Simulation summary

SiBr3 (hexabromodisilane) [R-3, no. 148], constrained to the SiI3 lattice by HSE06+D3 -> elastic constant C33 2.36 GPa, elastic constant C44 0.42 GPa, Poisson's ratio (Hill average) 0.217
SnAuSc [P63/mmc, no. 194] by OFR2 -> energy of formation -0.6 eV per atom
Al4CO4 (aluminum tetraoxycarbide) [Cmc21, no. 36] by G0W0+BSE -> refractive index at 589 nm with excitons 1.853 [experiment: Al4CO4 (orthorhombic): refractive index 2.01 (at 589 nm, greatest principal value)]
CuSr5 [P4/mmm, no. 123] by r2SCAN+D3(BJ)-ATM -> density of states within about 0.2 eV of the Fermi level 1.031 states/eV per atom